Computed values

We ran HSE06 ΔSCF on an O atom (bonded to 1 H at 0.96 Å and 1 Si at 1.64 Å with an angle of 112°; bonded to the added H; 2.0 Å into the amorphous SiO2 from the interface) at interstitial H (charge +1; 2.2 Å into the amorphous SiO2 from the interface) in a stack of monoclinic HfO2(001) on amorphous SiO2 (remark: atoms' shifts narrowly missed their lab check; one small model of the interface; includes a wider rearrangement of the stack) and found that its O 1s CLS vs. the same atom with the defect absent is 0.73 eV. When the reaction ScCl3* + AlCl2* → AlCl3* + ScCl2* on Al/Sc-terminated Al3Sc(111) is calculated with r2SCAN+rVV10//rev-vdW-DF2 (remark: this method puts whole depositions too far uphill), the energy change of the surface reaction, each species adsorbed on its own is 0.92 eV. When the dipolar dissociation (DD) channel e⁻ + WCl3Br2 → Br⁻ + [WCl3Br]⁺ + e⁻ (gas phase) is calculated with ωB97M-V//ωB97X-D3(BJ) (remark: not checked against measurements), the E_th (thermochemical, 0 K) is 6.84 eV. We ran r2SCAN with spin–orbit coupling on antiperovskite AlCY3 (r2SCAN structure) (remark: its Fermi surface is small, so slight doping could change this greatly) and found that its resistivity–mean free path product, constant-λ approximation is 219 ×10⁻¹⁶ Ω m². We ran DFT (r2SCAN) on the interstitial-interstitial B–N complex in cubic Al (Fm-3m, cubic) (108-site supercell, 3.27 Å apart, sharing 1 host neighbour, B beside 6 Al, N beside 4 Al) and found that its change in relaxation volume upon pair formation is -0.2 Å^3, its maximum host-atom displacement is 0.21 Å, its partial charge on boron from Bader analysis is -3.62 e, its minimum B-Al distance is 2.11 Å, its partial charge on nitrogen from Bader analysis is -2.46 e and its minimum N-Al distance is 1.85 Å. We ran PBE0-D3(BJ) on the gas-phase reaction [Ba(OH)2]2 → 2 Ba(OH)2 (remark: not checked against measurements) and found that its Δ_dissH(298 K) is 198.3 kJ/mol and its reaction entropy change at 298 K, 1 bar is 154 J/(mol K). When a free-standing 1.06 nm thick (110) film of IrAl (Pm-3m) (5 atomic layers, with 7.9 O atoms/nm² adsorbed in an ordered layer on the top face, 300 K, current along [1-10]) is calculated with DFT (r2SCAN) (remark: not checked against measurements), the G_ball/W is 3.97 G₀/nm, the ballistic conductance per unit cross-sectional area is 0.291 ×10¹⁵ S/m², the area-normalized ballistic conductance relative to bulk is 0.950, the conductivity ratio σ/σ_bulk assuming equal, constant relaxation times is 0.664 and the ballistic conductance relative to the clean film along the same crystal direction is 0.550. When Sn on In's site in zinc-blende InP (F-43m) (charge +1) is calculated with DFT (PBEsol), the separation between the tin atom and each of its 4 nearest phosphorus atoms is 2.54 Å and the Sn–P stretching force constant for the 4 nearest P neighbors is 5.8 eV/Å².